- CNNbV [P3m1]: GGA-PBEsol density of states within about 0.2 eV of the Fermi energy 0.519 states/eV per atom, mean carrier speed at the Fermi energy 3.624 10⁵ m/s
- Ge₃O₆S [Cmcm]: r2SCAN+rVV10 calculated band gap E_g 3.11 eV